Calculated properties

Within r²SCAN+rVV10, α-In2Se3-like monolayer Ga2S3 (at -2% biaxial strain, in a form with both metals fourfold, on the polar form's lattice) (remark: not checked against measurements) is found to have a ΔE relative to the polar phase of 124.59 meV per 5-atom cell. an α-In2Se3-type monolayer of In2Se2Te (Se-In-Te-In-Se from the bottom) (in a form that is polar, but stacked as AbBaC, on its own relaxed lattice) was studied in r²SCAN+rVV10 (remark: not checked against measurements), where its ΔE relative to the polar phase equals 2.29 meV per 5-atom cell. an α-In2Se3-type monolayer of GaInSe3 (Se-Ga-Se-In-Se from the bottom) (the polar form is the one with its fourfold metal below, in a form with sixfold metals and the middle anion centred (AbCaB), on the polar form's lattice) was studied in HSE06 on r²SCAN+rVV10 geometries (remark: not checked against measurements), where its ΔE relative to the polar phase equals 594.49 meV per 5-atom cell. Within r²SCAN, an α-In2Se3-type Ga2Se2Te monolayer ordered Se-Ga-Se-Ga-Te upward (the polar form is the one with its fourfold metal below, in the reversed form with its fourfold metal above, on the polar form's lattice) (remark: not checked against measurements; the gap closes away from the polar form, so it's sensitive to the k-mesh) is found to have a ΔE relative to the polar phase of 18.70 meV per 5-atom cell. Within HSE06 on r²SCAN+rVV10 geometries, an α-In2Se3-type monolayer of AlInS3 (S-Al-S-In-S from the bottom) (the polar form is the one with its fourfold metal below, in a form with sixfold metals and the middle anion centred (AbCaB), on the polar form's lattice) (remark: not checked against measurements) is found to have a ΔE relative to the polar phase of 370.15 meV per 5-atom cell. Within DFT-LDA, an α-In2Se3-type In2SSe2 monolayer ordered S-In-Se-In-Se upward (the polar form is the one with its fourfold metal below, in a form with the polarity reversed, on its own relaxed lattice) (remark: not checked against measurements) is found to have a ΔE relative to the polar phase of 6.53 meV per 5-atom cell. monolayer GaInSeTe2 in the α-In2Se3 structure (bottom to top: Te-Ga-Se-In-Te) (the polar form is the one with its fourfold metal below, in a form that is polar, but stacked as AbBaC, on the polar form's lattice) was studied in r²SCAN (remark: not checked against measurements; the gap closes away from the polar form, so it's sensitive to the k-mesh), where its ΔE relative to the polar phase equals 17.50 meV per 5-atom cell. Within r²SCAN, monolayer GaInS2Se in the α-In2Se3 structure (bottom to top: S-Ga-Se-In-S) (the polar form is the one with its fourfold metal below, in a form that is polar, but stacked as AbBaC, on the polar form's lattice) (remark: not checked against measurements) is found to have a ΔE relative to the polar phase of -1.82 meV per 5-atom cell.